Computed values

Be3Hg2Se3Te2 (Cm, monoclinic)
functional: PET-OMat-S (machine-learned potential)
compression modulus: 49 GPa

TiZn2Al (P4/mmm, tetragonal)
functional: GGA-PBEsol
lowest zone-center optical phonon frequency (negative if imaginary): 151.0 cm-1

Mg2ZnCdO4 (I-4, tetragonal)
functional: GGA-PBEsol
lowest zone-center optical phonon frequency (negative if imaginary): 118.8 cm-1
direction-averaged optical dielectric constant: 4.157
zero-frequency electronic refractive index (directional average): 2.039
birefringence Δn (ne − no): 0.013

NbSiBi (P4/nmm, tetragonal)
functional: HSE
remark: without LO-TO splitting
highest optical phonon frequency at Γ: 377 cm-1

SrNb2Ir2 (I4/mmm, tetragonal)
functional: HSE
elastic constant C33: 181.8 GPa
elastic constant C44: 50.39 GPa
ν (Hill average): 0.321
polycrystalline longitudinal sound velocity: 4.646 km s⁻¹
shear sound speed (polycrystalline): 2.388 km s⁻¹
Debye temperature from elastic constants: 288.4 K

D022 tantalum trialuminide, +2.25% shear strain between [100] and [001]
functional: HSE
remark: without LO-TO splitting
highest optical phonon frequency at Γ: 365 cm-1

Na3LiSr2O4 (Cm, monoclinic), -2% biaxial strain in the (100) plane
functional: GGA-PBEsol
computed direct band gap: 2.824 eV

NbReSe2Te2 (P3m1)
functional: vdW-DF
E_form: -0.22 eV atom⁻¹

CsCl-type VRu, -1% biaxial strain in the (111) plane
functional: PET-OMAD-S (machine-learned potential)
strain energy per atom: 3.364 meV atom⁻¹
average of the two in-plane principal stresses (tension taken as positive): -4.099 GPa

TiZrNb2Si2 (I4mm, tetragonal)
functional: r2SCAN+SOC
volume: 17.3 Å^3/atom

BaRuRhP2 (I-4m2)
functional: SevenNet-l3i5 (machine-learned potential)
lowest zone-center optical phonon frequency (negative if imaginary): 60.35 cm-1

KSmSe2 (R-3m, rhombohedral), at 1 GPa
functional: PBEsol+SOC
net magnetization: 1.24 μB per atom

AgIn5S4Se4 (P-42m, tetragonal)
functional: r²SCAN
lattice parameter a: 5.748 Å
unit-cell edge length c: 11.69 Å
density: 4.842 g/cm³
mean nearest-neighbor separation: 2.536 Å

Cd5Se4Te (R-3m, rhombohedral)
functional: mTASK
near-Fermi-level density of states (DOS, window half-width ≈ 0.2 eV): 0.088 states/eV per atom

Mg2GaBiO6 (R3, rhombohedral), -3% biaxial strain in the (10-10) plane
functional: SevenNet-l3i5 (machine-learned potential)
strain energy per atom: 16.77 meV atom⁻¹
average of the two in-plane principal stresses (tension taken as positive): -8.026 GPa

Cd7S5Se2 (R3m, rhombohedral)
functional: GAM
average electron effective mass: 0.14 m_0